DFT results

| Crystal | Symmetry | System | Method | Result |
|---|---|---|---|---|
| LiRaI3 | Cmcm | temperature: 300 | self-consistent phonons (a learned potential corrected by PBEsol, on DFT's structure as the potential relaxed it when warm) | minimum static SCPH frequency in the superlattice at 300 K with a PBEsol-corrected potential 15 1/cm; static frequency ω of the lowest-lying unit-cell-doubling phonon at T = 300 K by SCPH on a PBEsol-corrected potential 15 1/cm; static frequency of the lowest zone-center optical phonon at 300 K (SCPH, PBEsol-corrected potential) 24 1/cm; lowest static ω<sub>opt</sub>(Γ) if that mode is polar (SCPH, 300 K, PBEsol-corrected potential) 24 1/cm; anharmonicity metric σ<sub>A</sub> (SCPH, T = 300 K, relaxed with an MLFF corrected to the PBEsol level) 0.44; volume per atom at 300 K (SCPH, PBEsol-corrected ML potential) 37.34 Å^3/atom |
| orthorhombic Ba<sub>3</sub>TaCuAs<sub>4</sub> | P2<sub>1</sub>2<sub>1</sub>2<sub>1</sub> | temperature: 300 | self-consistent phonons (a learned potential corrected by PBEsol, on DFT's structure as the potential relaxed it when warm) | minimum static SCPH frequency in the superlattice at 300 K with a PBEsol-corrected potential 23 1/cm; static frequency ω of the lowest-lying unit-cell-doubling phonon at T = 300 K by SCPH on a PBEsol-corrected potential 23 1/cm; static frequency of the lowest zone-center optical phonon at 300 K (SCPH, PBEsol-corrected potential) 40 1/cm; 300 K anharmonicity metric σ including thermal and zero-point fluctuations (SCPH, machine-learned force field corrected to PBEsol) 0.25; volume per atom at 300 K (SCPH, PBEsol-corrected ML potential) 28.28 Å^3/atom; vibrational Helmholtz free energy F<sub>vib</sub> at T = 300 K from SCPH calculations with a PBEsol-corrected interatomic potential -51.2 meV/atom |
| cubic CsNbN<sub>2</sub> | Fd-3m | temperature: 300 | self-consistent phonons (a learned potential corrected by PBEsol, on DFT's structure as the potential relaxed it when warm) | minimum static SCPH frequency in the superlattice at 300 K with a PBEsol-corrected potential -62 1/cm; static frequency ω of the lowest-lying unit-cell-doubling phonon at T = 300 K by SCPH on a PBEsol-corrected potential -56 1/cm; static frequency of the lowest zone-center optical phonon at 300 K (SCPH, PBEsol-corrected potential) -62 1/cm; anharmonicity metric σ<sub>A</sub> (SCPH, T = 300 K, relaxed with an MLFF corrected to the PBEsol level) 0.33; dynamical stabilization temperature (SCPH, PBEsol-corrected potential) 780 K |
| Zr2O2SeS | P4mm | temperature: 300 | self-consistent phonons (a learned potential corrected by PBEsol, on DFT's structure as the potential relaxed it when warm) | minimum static SCPH frequency in the superlattice at 300 K with a PBEsol-corrected potential 80 1/cm; static frequency ω of the lowest-lying unit-cell-doubling phonon at T = 300 K by SCPH on a PBEsol-corrected potential 80 1/cm; static frequency of the lowest zone-center optical phonon at 300 K (SCPH, PBEsol-corrected potential) 144 1/cm; lowest static ω<sub>opt</sub>(Γ) if that mode is polar (SCPH, 300 K, PBEsol-corrected potential) 144 1/cm; anharmonicity measure σ at 300 K (SCPH, PBEsol-corrected potential) 0.18; volume per atom at 300 K (SCPH, PBEsol-corrected ML potential) 14.17 Å^3/atom |
| cubic Cs<sub>6</sub>OSe<sub>2</sub> | Fm-3m | temperature: 300 | self-consistent phonons (a learned potential corrected by PBEsol, on DFT's structure as the potential relaxed it when warm) | minimum static SCPH frequency in the superlattice at 300 K with a PBEsol-corrected potential -11 1/cm; static frequency ω of the lowest-lying unit-cell-doubling phonon at T = 300 K by SCPH on a PBEsol-corrected potential -9 1/cm; static frequency of the lowest zone-center optical phonon at 300 K (SCPH, PBEsol-corrected potential) -11 1/cm; anharmonicity metric σ<sub>A</sub> (SCPH, T = 300 K, relaxed with an MLFF corrected to the PBEsol level) 0.41; volume per atom at 300 K (SCPH, PBEsol-corrected ML potential) 38.31 Å^3/atom |